rev-vdW-DF2 gives tetragonal CaC2 (space group P42/mnm, #136) an E_form of -0.1 eV/atom. In the lab, CaC2 (C11, I4/mmm) shows a formation enthalpy of -59.8 kJ/mol, or -0.207 eV/atom (298 K). PET-OMat-S (machine-learned potential) gives K2Ca2AsP (space group P-4m2) an incompressibility of 29 GPa.